Calculated properties

Within r2SCAN ΔSCF on r2SCAN+rVV10 geometries, a surface Ta atom (bonded to 3 N, and to O of the adsorbate; level with the adsorbate-free surface's top heavy atom; one of 6 alike) beside reacted RuO4 (split into Ru (on Ta) and 4 × O (on Ta)) on bare θ-TaN(0001), ending in Ta (coverage 1.12 per nm²) (remark: its lab check passed, but had no case like this; the surface is metastable, as it has a lower form; other products may be lower) is found to have a core-level Ta 4f7/2 binding-energy shift (relative to the substrate's own line) of -0.45 eV, an initial-state part of the Ta 4f7/2 shift (relative to the substrate's own line) of -0.07 eV and a final-state (screening) part of the Ta 4f7/2 shift (relative to the substrate's own line) of -0.38 eV.
A Ta atom (in Cl4Ta; bonded to 4 Cl, and to N of the surface) of the adsorbed product of the step N-H* + TaCl5 → N-TaCl4* + HCl on β-Si3N4(0001) with 6.0 NH2 and 6.0 NH per nm² (coverage 0.67 per nm²) was studied in r2SCAN ΔSCF on r2SCAN+rVV10 geometries (remark: not checked against measurements; the product may have lower forms; less sure for a transition metal in a compound), where its core-level Ta 4f7/2 binding-energy shift (relative to Ta bonded to 5 Cl in gaseous TaCl5) equals -4.48 eV, its initial-state part of the Ta 4f7/2 shift (relative to Ta bonded to 5 Cl in gaseous TaCl5) equals -3.42 eV and its final-state (screening) part of the Ta 4f7/2 shift (relative to Ta bonded to 5 Cl in gaseous TaCl5) equals -1.06 eV.